Calculated properties

Cs<sub>2</sub>Zn<sub>3</sub>Se<sub>4</sub> (Ibam, #72) by r²SCAN+rVV10 => convex hull distance ΔE<sub>hull</sub> 0.0 meV/atom, atomization energy per atom 3.04 eV/atom, density 5.12 g/cm^3
Y3BiO7 (Cmcm) by r²SCAN + SOC => valence-band spin splitting Δ<sub>v</sub> 0.00 meV, α (VB spin splitting) 0.00 eV Å, conduction-band spin splitting 0.00 meV, conduction band spin splitting parameter α<sub>c</sub> 0.00 eV Å
BaSr3Te4 (Pm-3m) by r²SCAN+rVV10 => enthalpy of formation -2.04 eV/atom
Mg2CrTaO6 (P21/m) by r²SCAN+U => Ta quadrupolar coupling constant C<sub>Q</sub> (absolute value) 2100 MHz, highest nuclear quadrupole resonance frequency of tantalum 450 MHz
AlCl3O2S (P-1, #2) by r²SCAN+rVV10 => first-neighbor distance r(S–O) 1.51 Å, first-neighbor distance r(Al–O) 1.78 Å, first-neighbor distance r(S–Cl) 2.09 Å, first-neighbor distance r(Al–Cl) 2.10 Å
Rb<sub>2</sub>TlCd<sub>2</sub>Br<sub>7</sub> (I4/mmm, #139) by r²SCAN+rVV10 => m<sub>h</sub>* (ab plane) 2.2 m_0, m<sub>h</sub>* along c 15 m_0
Tl<sub>2</sub>OsCl<sub>4</sub>F<sub>2</sub> (C2/m, #12) by HSE06 hybrid DFT => theoretical smallest direct band-gap energy E<sub>g</sub>,dir 2.11 eV
Ti<sub>3</sub>VGa<sub>2</sub>N<sub>2</sub> (P3m1, #156) by r2SCAN meta-GGA => Ti 3d contribution to N(E<sub>F</sub>) in states per eV per Ti atom 0.66, V 3d contribution to N(E<sub>F</sub>) in states per eV per V atom 0.59, Ga 4s contribution to N(E<sub>F</sub>) in states per eV per Ga atom 0.008, Ga 4p contribution to N(E<sub>F</sub>) in states per eV per Ga atom 0.13, N 2p contribution to N(E<sub>F</sub>) in states per eV per N atom 0.044
Y<sub>2</sub>RhIr<sub>4</sub>B<sub>4</sub> (Fmmm, #69), 193Ir Mössbauer spectrum by r2SCAN meta-GGA => average isomer shift relative to Ir metal 0.23 mm/s
C<sub>15</sub>H<sub>11</sub>NO<sub>4</sub>S (P-1, #2) by r²SCAN+rVV10 => conduction-band effective mass 5.20 m_0
CaScZn2 (P4/mmm) by r2SCAN meta-GGA => lightness (L*) 75, a* coordinate in CIELAB color space 0.00, yellowness (b*) -1, C*<sub>ab</sub> 1
AgICl<sub>2</sub> (C2/m, #12) by r²SCAN+rVV10 => first-neighbor distance r(I–Cl) 2.59 Å, first-neighbor distance r(Ag–Cl) 2.73 Å
Hf<sub>3</sub>Ru<sub>4</sub>P<sub>4</sub> (Immm, #71) by r2SCAN meta-GGA => intensity reflection coefficient at 450 nm 46 %, intensity reflection coefficient at 550 nm 48 %, intensity reflection coefficient at 633 nm 50 %, intensity reflection coefficient at 650 nm 50 %
ZrPd<sub>2</sub>Al<sub>5</sub> (I4/mmm, #139) by r2SCAN meta-GGA => Pd quadrupolar coupling constant C<sub>Q</sub> (absolute value) 3.00 MHz, highest nuclear quadrupole resonance frequency of palladium 0.901 MHz
Ti2Ta6V (C2/m) by r2SCAN meta-GGA => abs(m<sub>spin</sub>) on Ta (SOC) 0.13 μ_B, abs(m<sub>spin</sub>) on V (SOC) 1.63 μ_B
Sc2Pt2GeSi3 (Cm) by r2SCAN meta-GGA => V<sub>zz</sub>(Ge) 7.75 ×10²¹ V/m², EFG asymmetry parameter η at the Ge site 0.34, Ge quadrupolar coupling constant C<sub>Q</sub> (absolute value) 36.7 MHz, highest nuclear quadrupole resonance frequency of germanium 6.06 MHz
MgPt<sub>5</sub>Ga (P4/mmm, #123) by r2SCAN meta-GGA => average Bader charge of Mg 1.67 e, average Bader charge of Pt -0.51 e, average Bader charge of Ga 0.86 e
Ba<sub>2</sub>Rh<sub>3</sub>Ge (R-3m, #166) by r2SCAN meta-GGA => average volume per atom 20.4 Å3/atom
bismuth gallium iridium sulfide BiGaIr2S6 (P21/m, #11) by r2SCAN meta-GGA => first-neighbor distance r(Ga–S) 2.26 Å, first-neighbor distance r(Ir–S) 2.36 Å, first-neighbor distance r(Bi–S) 2.64 Å
MoGa (P4/nmm) by r2SCAN meta-GGA => Ga quadrupolar coupling constant C<sub>Q</sub> (absolute value) 33.9 MHz, highest nuclear quadrupole resonance frequency of gallium 16.9 MHz
Mg<sub>2</sub>MnRuAs<sub>2</sub> (Ibam, #72) by r2SCAN meta-GGA => enthalpy of formation -0.47 eV/atom
Ni<sub>5</sub>RhPt<sub>6</sub> (Immm, #71) by r2SCAN meta-GGA => DOS(E<sub>F</sub>) 0.87 per eV per atom
Ca<sub>2</sub>CoPdO<sub>5</sub> (Cmc2<sub>1</sub>, #36) by r²SCAN+U => enthalpy of formation -1.98 eV/atom
ordered Ba<sub>0.3</sub>Sr<sub>0.6</sub>Ca<sub>0.1</sub> (P2<sub>1</sub>/m, #11) by r2SCAN meta-GGA => μ<sub>0M</sub> 0.003 T